Calculated properties

CsNaLiAlO3 (Cc) by PBE0 => calculated band-gap energy 5.5 eV